Computed values

Within BEEF-vdW on rev-vdW-DF2 geometries, an ordered monolayer of the carboxylic acid C13H26O2 (R-COOH → RCOO* + H*, R = dodecyl, H* on a surface anion) on unpassivated (10-10) face of wurtzite ZnO (Γ = 3.98 molecules nm⁻², 2/cell) (remark: not checked against measurements) is found to have a reaction energy per molecule relative to the uncoated surface and gas-phase molecules (negative = favorable) of -2.67 eV. An ordered monolayer of the phosphonic acid C8H19O3P (R-PO(OH)2 → RPO3H* + ½ H2, R = octyl) on bare Pt(111) substrate (Γ = 3.75 molecules nm⁻², 1/cell) was studied in BEEF-vdW on rev-vdW-DF2 geometries (remark: not checked against measurements), where its reaction energy per molecule relative to the uncoated surface and gas-phase molecules (negative = favorable) equals -0.83 eV and its bare-substrate work function equals 5.92 eV. Within r2SCAN+rVV10 on rev-vdW-DF2 geometries, an ordered monolayer of the phosphonic acid C11H26NO3P (R-PO(OH)2 → RPO3H* + H*, R = 11-aminoundecyl, H* on a surface anion) on anatase-type TiO2 with a clean exposed (101) plane (Γ = 3.45 molecules nm⁻², 2/cell) (remark: not checked against measurements) is found to have a reaction energy per molecule relative to the uncoated surface and gas-phase molecules (negative = favorable) of -3.28 eV. An ordered monolayer of the amine C4H11N (R-NH2 → RNH2*, R = butyl) on bare Cu(110) (3.72 molecules per nm², 1 per cell) was studied in BEEF-vdW on rev-vdW-DF2 geometries (remark: not checked against measurements; a thicker slab binds a little more weakly), where its reaction energy per molecule relative to the uncoated surface and gas-phase molecules (negative = favorable) equals -0.72 eV. Within rev-vdW-DF2, an ordered monolayer of the carboxylic acid C12H22O2 (R-COOH → RCOO* + ½ H2, R = undec-10-enyl) on bare Al(111) substrate (Γ = 4.84 molecules nm⁻², 1/cell) (remark: not checked against measurements; a thicker slab binds a little more weakly) is found to have a reaction energy per molecule relative to the uncoated surface and gas-phase molecules (negative = favorable) of -2.58 eV and a grafting energy per unit area from the vapour onto the ungrafted surface (negative = favourable) of -12.5 eV/nm². An ordered monolayer of the thiol C6HF5S (R-SH → RS* + H*, R = pentafluorophenyl, H* on a surface anion) on (-111) face of bare monoclinic ZrO2 (Γ = 3.38 molecules nm⁻², 3/cell) was studied in BEEF-vdW on rev-vdW-DF2 geometries (remark: not checked against measurements), where its reaction energy per molecule relative to the uncoated surface and gas-phase molecules (negative = favorable) equals -1.07 eV. Within rev-vdW-DF2, an ordered monolayer of the carboxylic acid C11H5F17O2 (R-COOH → RCOO* + H*, R = 1H,1H,2H,2H-perfluorodecyl, H* on a surface anion) on bare tetragonal SrTiO3(001), TiO2-ended (Γ = 1.65 molecules nm⁻², 1/cell) (remark: not checked against measurements) is found to have a reaction energy per molecule relative to the uncoated surface and gas-phase molecules (negative = favorable) of -2.96 eV and a grafting energy per unit area from the vapour onto the ungrafted surface (negative = favourable) of -4.9 eV/nm². An ordered monolayer of the carboxylic acid C7HF5O2 (R-COOH → RCOO* + ½ H2, R = pentafluorophenyl) on bare Ni(111) substrate (Γ = 2.75 molecules nm⁻², 1/cell) was studied in optB88-vdW on rev-vdW-DF2 geometries (remark: not checked against measurements), where its reaction energy per molecule relative to the uncoated surface and gas-phase molecules (negative = favorable) equals -1.36 eV. Within optB88-vdW on rev-vdW-DF2 geometries, an ordered monolayer of the thiol C6HF5S (R-SH → RS* + H*, R = pentafluorophenyl, H* on a surface anion) on clean (10-10) facet of AlN (Γ = 2.59 molecules nm⁻², 2/cell) (remark: not checked against measurements) is found to have a reaction energy per molecule relative to the uncoated surface and gas-phase molecules (negative = favorable) of -3.77 eV. Within optB88-vdW on rev-vdW-DF2 geometries, an ordered monolayer of the aminosilane C16H37NSi (O-H* + R-SiMe2(NMe2) → O-SiMe2R* + HNMe2, R = dodecyl) on 4H-SiC(0001), with one OH on each top Si atom (3.05 molecules per nm², 1 per cell) (remark: not checked against measurements; on the hexagonally stacked one of this polytype's two terraces; the reference surface relaxed to a lower form) is found to have a reaction energy per molecule relative to the uncoated surface and gas-phase molecules (negative = favorable) of -1.38 eV. Within rev-vdW-DF2, an ordered monolayer of the thiol C8H18S (R-SH → RS* + H*, R = octyl, H* on a surface anion) on uncoated rutile-phase GeO2(110) (Γ = 3.74 molecules nm⁻², 2/cell) (remark: not checked against measurements; sensitive to the slab's thickness) is found to have a reaction energy per molecule relative to the uncoated surface and gas-phase molecules (negative = favorable) of -1.82 eV and a grafting energy per unit area from the vapour onto the ungrafted surface (negative = favourable) of -6.8 eV/nm². An ordered monolayer of the alcohol C4H10O (R-OH → RO* + H*, R = butyl, H* on a surface anion) on clean (10-10) facet of GaN (Γ = 4.06 molecules nm⁻², 2/cell) was studied in optB88-vdW on rev-vdW-DF2 geometries (remark: not checked against measurements), where its reaction energy per molecule relative to the uncoated surface and gas-phase molecules (negative = favorable) equals -2.90 eV. Within rev-vdW-DF2, an ordered monolayer of the thiol C12H23F3S (R-SH → RS* + ½ H2, R = 12,12,12-trifluorododecyl) on bare Ag(111) substrate (Γ = 3.97 molecules nm⁻², 2/cell) (remark: not checked against measurements; without the metal adatoms that real thiolates bind) is found to have a reaction energy per molecule relative to the uncoated surface and gas-phase molecules (negative = favorable) of -1.67 eV and a grafting energy per unit area from the vapour onto the ungrafted surface (negative = favourable) of -6.6 eV/nm². Within optB88-vdW on rev-vdW-DF2 geometries, an ordered monolayer of the phosphonic acid C2H7O3P (R-PO(OH)2 → RPO3H* + ½ H2, R = ethyl) on bare Ta(110) substrate (Γ = 5.21 molecules nm⁻², 2/cell) (remark: not checked against measurements) is found to have a reaction energy per molecule relative to the uncoated surface and gas-phase molecules (negative = favorable) of -3.20 eV.